Simulation summary

DFT-r2SCAN gives a single copper impurity atom in C2 N2 Nb1 Ti3 (R3̄m) a Cu solution energy E_sol of 2.51 eV, an enthalpy of dissolution per Cu atom at saturation of 2.51 eV, a volume change per Cu solute atom of 0.6 Å^3 and a heat of solution at saturation minus that from the element of 0.00 eV.
DFT-r2SCAN predicts that a single copper impurity atom in C6 Ti7 (P1̄) has a Cu solution energy E_sol of 2.85 eV, an enthalpy of dissolution per Cu atom at saturation of 2.85 eV, a volume change per Cu solute atom of 9.1 Å^3 and a heat of solution at saturation minus that from the element of 0.00 eV.
DFT-r2SCAN predicts that a single copper impurity atom in C3 Hf2 Ta1 (C2/m) has a Cu solution energy E_sol of 2.67 eV, an enthalpy of dissolution per Cu atom at saturation of 2.67 eV, a volume change per Cu solute atom of 8.8 Å^3 and a heat of solution at saturation minus that from the element of 0.00 eV.
DFT-r2SCAN predicts that a single copper impurity atom in C1 N4 Zr5 (P6₃/mmc) has a Cu solution energy E_sol of 1.84 eV, an enthalpy of dissolution per Cu atom at saturation of 1.84 eV, a volume change per Cu solute atom of -1.6 Å^3 and a heat of solution at saturation minus that from the element of 0.00 eV.
DFT-r2SCAN predicts that a single copper impurity atom in C2 Mg1 N2 Ti3 (I4/mmm) has a Cu solution energy E_sol of 2.56 eV, an enthalpy of dissolution per Cu atom at saturation of 2.67 eV, a volume change per Cu solute atom of 11.5 Å^3 and a heat of solution at saturation minus that from the element of 0.11 eV.
DFT-r2SCAN gives a single copper impurity atom in Ta4 W5 (I4/mmm) a Cu solution energy E_sol of 0.68 eV, an enthalpy of dissolution per Cu atom at saturation of 0.68 eV, a volume change per Cu solute atom of -2.3 Å^3 and a heat of solution at saturation minus that from the element of 0.00 eV.
DFT-r2SCAN gives a single copper impurity atom in C3 N1 Ta3 Zr2 (P3m1) a Cu solution energy E_sol of 2.69 eV, an enthalpy of dissolution per Cu atom at saturation of 2.69 eV, a volume change per Cu solute atom of -2.8 Å^3 and a heat of solution at saturation minus that from the element of 0.00 eV.
DFT-r2SCAN gives a single copper impurity atom in C2 Hf1 Ta2 (Fddd) a Cu solution energy E_sol of 2.38 eV, an enthalpy of dissolution per Cu atom at saturation of 2.39 eV, a volume change per Cu solute atom of -3.5 Å^3 and a heat of solution at saturation minus that from the element of 0.00 eV.